First-principles data

L12 trititanium aluminide by PBEsol => D_calc 4.411 g/cm3, average nearest-neighbour interatomic distance 2.832 Å, lattice parameter a 4.004 Å, mean Ti-site bond distance (CN = 12) 2.832 Å; vs experimental value: Ti3Al (α2, D0_19, P63/mmc): density = 4.183 g/cm³
InSbSeTe2 (space group Cm) by PBEsol => D_calc 6.369 g/cm3, average nearest-neighbour interatomic distance 2.787 Å, lattice parameter a 19.52 Å, cell parameter along the b axis 4.252 Å, c-axis lattice parameter 7.186 Å, lattice angle β of the conventional cell 93.69 °
fluorite-type strontium chloride (space group Fm-3m) by r2SCAN => D_calc 3.077 g/cm3, average nearest-neighbour interatomic distance 3.029 Å, lattice parameter a 6.995 Å, shortest Sr–X distance (X any atom) 3.029 Å; vs experimental value: density = 3.052 g/cm³ (fluorite, 300 K, X-ray density), a = 6.98 Å (C1 (fluorite or antifluorite type))
WTa3S7Se (space group P3m1) by PBE+D3(BJ) => D_calc 7.573 g/cm3, average nearest-neighbour interatomic distance 2.462 Å, lattice parameter a 3.279 Å, c-axis lattice parameter 24.26 Å, mean Ta-site bond distance (CN = 6) 2.479 Å
monoclinic Cu₃MgO₄ (space group Pm) by PBEsol => D_calc 5.206 g/cm3, average nearest-neighbour interatomic distance 1.913 Å, lattice parameter a 5.104 Å, cell parameter along the b axis 3.259 Å, c-axis lattice parameter 5.372 Å, lattice angle β of the conventional cell 95.42 °
tetragonal GeSc₂Se₂Te₂ (space group I-4m2) by r2SCAN => D_calc 5.135 g/cm3, average nearest-neighbour interatomic distance 2.797 Å, lattice parameter a 5.670 Å, c-axis lattice parameter 11.58 Å, mean Sc-site bond distance (CN = 6) 2.823 Å
cubic ZnLi₃ (space group Fm-3m) by PBEsol => D_calc 2.257 g/cm3, average nearest-neighbour interatomic distance 2.741 Å, lattice parameter a 6.331 Å, mean Zn-site bond distance (CN = 8) 2.741 Å
rhombohedral In₂O₃ (indium oxide) (space group R-3) by PBE => D_calc 6.619 g/cm3, average nearest-neighbour interatomic distance 2.144 Å, lattice parameter a 5.606 Å, c-axis lattice parameter 15.36 Å, shortest In–X distance (X any atom) 2.127 Å; vs experimental value: In2O3 (cubic, Ia-3): density = 7.18 g/cm³ (298 K)
trigonal WZrSe₂S₂ (space group P3m1) by PBE+D3(BJ) => D_calc 6.675 g/cm3, average nearest-neighbour interatomic distance 2.527 Å, lattice parameter a 3.395 Å, c-axis lattice parameter 12.39 Å, mean Zr-site bond distance (CN = 6) 2.590 Å
Co3GaN (space group Pm-3m) by PBEsol => D_calc 8.567 g/cm3, average nearest-neighbour interatomic distance 2.001 Å, lattice parameter a 3.696 Å, mean Co-site bond distance (CN = 2) 1.848 Å
monoclinic HfSiO₄ (hafnium silicate) (space group P2) by PBEsol => D_calc 4.495 g/cm3, average nearest-neighbour interatomic distance 1.718 Å, lattice parameter a 5.593 Å, cell parameter along the b axis 5.796 Å, c-axis lattice parameter 9.386 Å, lattice angle β of the conventional cell 99.71 °; vs experimental value: HfSiO4 (tetragonal, I41/amd): density = 7 g/cm³ (298 K)
cubic Sn₅C₃ (space group P-43m) by PBE => D_calc 6.264 g/cm3, average nearest-neighbour interatomic distance 2.352 Å, lattice parameter a 5.506 Å, mean Sn-site bond distance (CN = 4) 2.443 Å
GaSbPAs (space group R3m) by r2SCAN => D_calc 4.306 g/cm3, average nearest-neighbour interatomic distance 2.492 Å, lattice parameter a 3.872 Å, c-axis lattice parameter 26.50 Å, mean Sb-site bond distance (CN = 4) 2.978 Å
orthorhombic Ta₃HfC₄ (space group Pmmm) by PBE => D_calc 13.89 g/cm3, average nearest-neighbour interatomic distance 2.244 Å, lattice parameter a 3.192 Å, cell parameter along the b axis 4.507 Å, c-axis lattice parameter 6.391 Å, mean Hf-site bond distance (CN = 6) 2.273 Å
Mg3CdS4 (space group P-6m2) by PBEsol => D_calc 2.998 g/cm3, average nearest-neighbour interatomic distance 2.492 Å, lattice parameter a 4.317 Å, c-axis lattice parameter 10.77 Å, mean Cd-site bond distance (CN = 5) 2.604 Å
monoclinic LaNbO₄ (lanthanum niobate) (space group P2/c) by PBEsol => D_calc 6.062 g/cm3, average nearest-neighbour interatomic distance 1.994 Å, lattice parameter a 5.277 Å, cell parameter along the b axis 5.664 Å, c-axis lattice parameter 5.456 Å, lattice angle β of the conventional cell 96.39 °; vs experimental value: LaNbO4 (monoclinic, C2/c): density = 5.906 g/cm³ (powder, X-ray density, XRD unit cell)
cubic PbGaNb₆ (space group Pm-3) by PBE => D_calc 9.457 g/cm3, average nearest-neighbour interatomic distance 2.638 Å, lattice parameter a 5.272 Å, mean Nb-site bond distance (CN = 14) 3.064 Å
orthorhombic ordered VSe₀.₅S₀.₅ (space group Imm2) by r2SCAN => D_calc 6.173 g/cm3, average nearest-neighbour interatomic distance 2.432 Å, lattice parameter a 3.231 Å, cell parameter along the b axis 6.335 Å, c-axis lattice parameter 5.597 Å, mean V-site bond distance (CN = 6) 2.447 Å
orthorhombic FeSnH₂ (space group Cmmm) by PBEsol => D_calc 7.324 g/cm3, lattice parameter a 6.261 Å, mean Sn-site bond distance (CN = 7) 2.321 Å
GeO2 (space group Pa-3) by PBEsol => D_calc 6.642 g/cm3, average nearest-neighbour interatomic distance 1.926 Å, lattice parameter a 4.712 Å, mean Ge-site bond distance (CN = 6) 1.926 Å; vs experimental value: GeO2 (phase not stated): density = 4.228 g/cm³ (298 K)
hexagonal ordered Rb₀.₅Li₀.₅Te (space group P6₃/mmc) by PBE => D_calc 3.725 g/cm3, average nearest-neighbour interatomic distance 3.090 Å, lattice parameter a 4.995 Å, c-axis lattice parameter 14.34 Å, mean Rb-site bond distance (CN = 6) 3.629 Å
AgCuTa2S6 (space group Cmmm) by r2SCAN => D_calc 6.079 g/cm3, average nearest-neighbour interatomic distance 2.462 Å, lattice parameter a 9.222 Å, cell parameter along the b axis 9.249 Å, c-axis lattice parameter 4.647 Å, mean Cu-site bond distance (CN = 4) 2.730 Å
monoclinic NaLi₅Cl₆ (space group C2/m) by LDA => D_calc 2.311 g/cm3, average nearest-neighbour interatomic distance 2.493 Å, lattice parameter a 18.61 Å, cell parameter along the b axis 3.567 Å, c-axis lattice parameter 6.208 Å, lattice angle β of the conventional cell 109.5 °
rhombohedral AgHF₂ (silver bifluoride) (space group R-3m), under 8 GPa by PBEsol => D_calc 5.920 g/cm3, average nearest-neighbour interatomic distance 1.443 Å, minimum first-shell coordination distance d_min of F 1.129 Å, longest F bond length in the first coordination shell 1.129 Å, relative volume variation -26.03 %
orthorhombic Ni₂Fe₂O (space group Cmmm) by PBEsol => D_calc 7.694 g/cm3, average nearest-neighbour interatomic distance 1.967 Å, lattice parameter a 6.176 Å, c-axis lattice parameter 2.598 Å, mean O-site bond distance (CN = 6) 2.003 Å
rhombohedral ordered In₀.₅Al₀.₅O (space group R-3m) by PBEsol => D_calc 6.235 g/cm3, average nearest-neighbour interatomic distance 2.145 Å, lattice parameter a 2.900 Å, c-axis lattice parameter 19.07 Å, mean In-site bond distance (CN = 12) 2.833 Å
trigonal Pt₃Nb₂SSe₉ (space group P3m1) by PBE+D3(BJ) => D_calc 8.162 g/cm3, average nearest-neighbour interatomic distance 2.537 Å, lattice parameter a 3.632 Å, c-axis lattice parameter 26.96 Å, mean Nb-site bond distance (CN = 6) 2.606 Å
cubic TaKS₃ (space group Pm-3m) by PBE => D_calc 4.557 g/cm3, average nearest-neighbour interatomic distance 2.635 Å, lattice parameter a 4.866 Å, mean S-site bond distance (CN = 2) 2.433 Å
rhombohedral MoTa (space group R-3m) by PBEsol => D_calc 13.63 g/cm3, average nearest-neighbour interatomic distance 2.728 Å, lattice parameter a 3.061 Å, c-axis lattice parameter 12.47 Å, mean Ta-site bond distance (CN = 6) 2.728 Å
trigonal ordered Cd₀.₇₅Zn₀.₂₅S (space group P3m1) by PBEsol => D_calc 4.744 g/cm3, average nearest-neighbour interatomic distance 2.443 Å, lattice parameter a 4.023 Å, c-axis lattice parameter 13.26 Å, mean S-site bond distance (CN = 4) 2.473 Å
InBP2 (space group P-4m2) by PBEsol => D_calc 4.444 g/cm3, average nearest-neighbour interatomic distance 2.166 Å, lattice parameter a 3.556 Å, c-axis lattice parameter 5.544 Å, mean P-site bond distance (CN = 2) 2.061 Å
cubic AlAgCoIr (space group F-43m) by PBE => D_calc 11.25 g/cm3, average nearest-neighbour interatomic distance 2.645 Å, lattice parameter a 6.108 Å, mean Ag-site bond distance (CN = 8) 2.645 Å